First-principles data

a pair of neutral Nb and La atoms in vacuum (lowest electronic state found, classical scattering by the repulsive part of the potential, La striking Nb at rest, by laboratory energy) was studied in scalar-relativistic r2SCAN (remark: not checked against measurements), where its cross-section for nuclear stopping at an energy of 250 eV equals 641 eV Å², its cross-section for nuclear stopping at an energy of 749 eV equals 1250 eV Å², its cross-section for nuclear stopping at an energy of 2495 eV equals 2320 eV Å² and its cross-section for nuclear stopping at an energy of 7485 eV equals 3760 eV Å². a pair of neutral C and Au atoms in vacuum (lowest electronic state found, classical scattering by the repulsive part of the potential, C striking Au at rest, by laboratory energy) was studied in scalar-relativistic r2SCAN (remark: not checked against measurements), where its cross-section for nuclear stopping at an energy of 106 eV equals 30.9 eV Å², its cross-section for nuclear stopping at an energy of 318 eV equals 56.9 eV Å², its cross-section for nuclear stopping at an energy of 1061 eV equals 96.6 eV Å² and its cross-section for nuclear stopping at an energy of 3183 eV equals 135 eV Å². Within scalar-relativistic r2SCAN, a pair of neutral Hf and W atoms in vacuum (lowest electronic state found, classical scattering by the repulsive part of the potential, W striking Hf at rest, by laboratory energy) (remark: not checked against measurements) is found to have a cross-section for nuclear stopping at an energy of 203 eV of 500 eV Å², a cross-section for nuclear stopping at an energy of 609 eV of 1030 eV Å², a cross-section for nuclear stopping at an energy of 2030 eV of 2110 eV Å² and a cross-section for nuclear stopping at an energy of 6090 eV of 3790 eV Å². an isolated pair of neutral Ar and V atoms (lowest electronic state found, classical scattering by the repulsive part of the potential, V striking Ar at rest, by laboratory energy) was studied in scalar-relativistic r2SCAN (remark: not checked against measurements), where its cross-section for nuclear stopping at an energy of 228 eV equals 377 eV Å², its cross-section for nuclear stopping at an energy of 683 eV equals 646 eV Å², its cross-section for nuclear stopping at an energy of 2275 eV equals 1060 eV Å² and its cross-section for nuclear stopping at an energy of 6826 eV equals 1440 eV Å². Within scalar-relativistic r2SCAN, a pair of neutral Sc and Te atoms in vacuum (lowest electronic state found, classical scattering by the repulsive part of the potential, Sc striking Te at rest, by laboratory energy) (remark: not checked against measurements) is found to have a cross-section for nuclear stopping at an energy of 135 eV of 252 eV Å², a cross-section for nuclear stopping at an energy of 406 eV of 453 eV Å², a cross-section for nuclear stopping at an energy of 1352 eV of 761 eV Å² and a cross-section for nuclear stopping at an energy of 4057 eV of 1150 eV Å². an isolated pair of neutral Br and Pb atoms (lowest electronic state found, classical scattering by the repulsive part of the potential, Pb striking Br at rest, by laboratory energy) was studied in scalar-relativistic r2SCAN (remark: not checked against measurements), where its cross-section for nuclear stopping at an energy of 359 eV equals 775 eV Å², its cross-section for nuclear stopping at an energy of 1078 eV equals 1490 eV Å², its cross-section for nuclear stopping at an energy of 3593 eV equals 2820 eV Å² and its cross-section for nuclear stopping at an energy of 10779 eV equals 4610 eV Å². an isolated pair of neutral Mn and Ag atoms (lowest electronic state found, classical scattering by the repulsive part of the potential, Mn striking Ag at rest, by laboratory energy) was studied in scalar-relativistic r2SCAN (remark: not checked against measurements), where its cross-section for nuclear stopping at an energy of 151 eV equals 277 eV Å², its cross-section for nuclear stopping at an energy of 453 eV equals 508 eV Å², its cross-section for nuclear stopping at an energy of 1509 eV equals 937 eV Å² and its cross-section for nuclear stopping at an energy of 4528 eV equals 1510 eV Å². an isolated pair of neutral B and Ga atoms (lowest electronic state found, classical scattering by the repulsive part of the potential, B striking Ga at rest, by laboratory energy) was studied in scalar-relativistic r2SCAN (remark: not checked against measurements), where its cross-section for nuclear stopping at an energy of 116 eV equals 53.9 eV Å², its cross-section for nuclear stopping at an energy of 347 eV equals 86.9 eV Å², its cross-section for nuclear stopping at an energy of 1155 eV equals 130 eV Å² and its cross-section for nuclear stopping at an energy of 3465 eV equals 156 eV Å². Within scalar-relativistic r2SCAN, an isolated pair of neutral Ne and Pb atoms (lowest electronic state found, classical scattering by the repulsive part of the potential, Pb striking Ne at rest, by laboratory energy) (remark: not checked against measurements) is found to have a cross-section for nuclear stopping at an energy of 1127 eV of 690 eV Å², a cross-section for nuclear stopping at an energy of 3380 eV of 1250 eV Å², a cross-section for nuclear stopping at an energy of 11268 eV of 2120 eV Å² and a cross-section for nuclear stopping at an energy of 33803 eV of 3130 eV Å². Within scalar-relativistic r2SCAN, a pair of neutral Ar and In atoms in vacuum (lowest electronic state found, classical scattering by the repulsive part of the potential, Ar striking In at rest, by laboratory energy) (remark: not checked against measurements) is found to have a cross-section for nuclear stopping at an energy of 135 eV of 229 eV Å², a cross-section for nuclear stopping at an energy of 404 eV of 401 eV Å², a cross-section for nuclear stopping at an energy of 1348 eV of 703 eV Å² and a cross-section for nuclear stopping at an energy of 4044 eV of 1030 eV Å². a neutral Ba atom interacting with a second neutral Ba atom in vacuum (lowest electronic state found, classical scattering by the repulsive part of the potential, Ba striking Ba at rest, by laboratory energy) was studied in scalar-relativistic r2SCAN (remark: not checked against measurements), where its cross-section for nuclear stopping at an energy of 200 eV equals 696 eV Å², its cross-section for nuclear stopping at an energy of 600 eV equals 1250 eV Å², its cross-section for nuclear stopping at an energy of 2000 eV equals 2200 eV Å² and its cross-section for nuclear stopping at an energy of 6000 eV equals 3460 eV Å². Within scalar-relativistic r2SCAN, a pair of neutral Nb and W atoms in vacuum (lowest electronic state found, classical scattering by the repulsive part of the potential, Nb striking W at rest, by laboratory energy) (remark: not checked against measurements) is found to have a cross-section for nuclear stopping at an energy of 151 eV of 312 eV Å², a cross-section for nuclear stopping at an energy of 452 eV of 641 eV Å², a cross-section for nuclear stopping at an energy of 1505 eV of 1270 eV Å² and a cross-section for nuclear stopping at an energy of 4516 eV of 2130 eV Å². Within scalar-relativistic r2SCAN, a pair of neutral Al and Ta atoms in vacuum (lowest electronic state found, classical scattering by the repulsive part of the potential, Al striking Ta at rest, by laboratory energy) (remark: not checked against measurements) is found to have a cross-section for nuclear stopping at an energy of 115 eV of 101 eV Å², a cross-section for nuclear stopping at an energy of 345 eV of 182 eV Å², a cross-section for nuclear stopping at an energy of 1149 eV of 309 eV Å² and a cross-section for nuclear stopping at an energy of 3447 eV of 469 eV Å². Within scalar-relativistic r2SCAN, an isolated pair of neutral He and Si atoms (lowest electronic state found, classical scattering by the repulsive part of the potential, He striking Si at rest, by laboratory energy) (remark: not checked against measurements) is found to have a cross-section for nuclear stopping at an energy of 114 eV of 27.7 eV Å², a cross-section for nuclear stopping at an energy of 343 eV of 36.2 eV Å², a cross-section for nuclear stopping at an energy of 1143 eV of 36.0 eV Å² and a cross-section for nuclear stopping at an energy of 3428 eV of 30.9 eV Å². Within scalar-relativistic r2SCAN, an isolated pair of neutral Mn and Ga atoms (lowest electronic state found, classical scattering by the repulsive part of the potential, Ga striking Mn at rest, by laboratory energy) (remark: not checked against measurements) is found to have a cross-section for nuclear stopping at an energy of 227 eV of 401 eV Å², a cross-section for nuclear stopping at an energy of 681 eV of 729 eV Å², a cross-section for nuclear stopping at an energy of 2269 eV of 1250 eV Å² and a cross-section for nuclear stopping at an energy of 6807 eV of 1940 eV Å². Within scalar-relativistic r2SCAN, a pair of neutral S and Ti atoms in vacuum (lowest electronic state found, classical scattering by the repulsive part of the potential, S striking Ti at rest, by laboratory energy) (remark: not checked against measurements) is found to have a cross-section for nuclear stopping at an energy of 167 eV of 256 eV Å², a cross-section for nuclear stopping at an energy of 501 eV of 459 eV Å², a cross-section for nuclear stopping at an energy of 1670 eV of 710 eV Å² and a cross-section for nuclear stopping at an energy of 5009 eV of 941 eV Å². a pair of neutral Fe and Re atoms in vacuum (lowest electronic state found, classical scattering by the repulsive part of the potential, Fe striking Re at rest, by laboratory energy) was studied in scalar-relativistic r2SCAN (remark: not checked against measurements), where its cross-section for nuclear stopping at an energy of 130 eV equals 179 eV Å², its cross-section for nuclear stopping at an energy of 390 eV equals 360 eV Å², its cross-section for nuclear stopping at an energy of 1300 eV equals 711 eV Å² and its cross-section for nuclear stopping at an energy of 3900 eV equals 1190 eV Å². a pair of neutral Na and Os atoms in vacuum (lowest electronic state found, classical scattering by the repulsive part of the potential, Os striking Na at rest, by laboratory energy) was studied in scalar-relativistic r2SCAN (remark: not checked against measurements), where its cross-section for nuclear stopping at an energy of 927 eV equals 646 eV Å², its cross-section for nuclear stopping at an energy of 2782 eV equals 1160 eV Å², its cross-section for nuclear stopping at an energy of 9275 eV equals 1990 eV Å² and its cross-section for nuclear stopping at an energy of 27824 eV equals 3000 eV Å². a pair of neutral O and Co atoms in vacuum (lowest electronic state found, classical scattering by the repulsive part of the potential, Co striking O at rest, by laboratory energy) was studied in scalar-relativistic r2SCAN (remark: not checked against measurements), where its cross-section for nuclear stopping at an energy of 468 eV equals 310 eV Å², its cross-section for nuclear stopping at an energy of 1405 eV equals 546 eV Å², its cross-section for nuclear stopping at an energy of 4684 eV equals 926 eV Å² and its cross-section for nuclear stopping at an energy of 14051 eV equals 1220 eV Å². Within scalar-relativistic r2SCAN, a pair of neutral Mn and Tl atoms in vacuum (lowest electronic state found, classical scattering by the repulsive part of the potential, Tl striking Mn at rest, by laboratory energy) (remark: not checked against measurements) is found to have a cross-section for nuclear stopping at an energy of 472 eV of 757 eV Å², a cross-section for nuclear stopping at an energy of 1416 eV of 1400 eV Å², a cross-section for nuclear stopping at an energy of 4720 eV of 2570 eV Å² and a cross-section for nuclear stopping at an energy of 14161 eV of 4250 eV Å². a pair of neutral B and Sr atoms in vacuum (lowest electronic state found, classical scattering by the repulsive part of the potential, Sr striking B at rest, by laboratory energy) was studied in scalar-relativistic r2SCAN (remark: not checked against measurements), where its cross-section for nuclear stopping at an energy of 911 eV equals 449 eV Å², its cross-section for nuclear stopping at an energy of 2732 eV equals 725 eV Å², its cross-section for nuclear stopping at an energy of 9105 eV equals 1050 eV Å² and its cross-section for nuclear stopping at an energy of 27316 eV equals 1290 eV Å². a pair of neutral Nb and Au atoms in vacuum (lowest electronic state found, classical scattering by the repulsive part of the potential, Au striking Nb at rest, by laboratory energy) was studied in scalar-relativistic r2SCAN (remark: not checked against measurements), where its cross-section for nuclear stopping at an energy of 312 eV equals 700 eV Å², its cross-section for nuclear stopping at an energy of 936 eV equals 1390 eV Å², its cross-section for nuclear stopping at an energy of 3120 eV equals 2730 eV Å² and its cross-section for nuclear stopping at an energy of 9360 eV equals 4560 eV Å². Within scalar-relativistic r2SCAN, an isolated pair of neutral Mo and Tc atoms (lowest electronic state found, classical scattering by the repulsive part of the potential, Tc striking Mo at rest, by laboratory energy) (remark: not checked against measurements) is found to have a cross-section for nuclear stopping at an energy of 202 eV of 439 eV Å², a cross-section for nuclear stopping at an energy of 606 eV of 896 eV Å², a cross-section for nuclear stopping at an energy of 2020 eV of 1770 eV Å² and a cross-section for nuclear stopping at an energy of 6061 eV of 2820 eV Å². Within scalar-relativistic r2SCAN, a pair of neutral H and Pb atoms in vacuum (lowest electronic state found, classical scattering by the repulsive part of the potential, Pb striking H at rest, by laboratory energy) (remark: not checked against measurements) is found to have a cross-section for nuclear stopping at an energy of 20656 eV of 258 eV Å², a cross-section for nuclear stopping at an energy of 61967 eV of 379 eV Å², a cross-section for nuclear stopping at an energy of 206556 eV of 490 eV Å² and a cross-section for nuclear stopping at an energy of 619667 eV of 535 eV Å².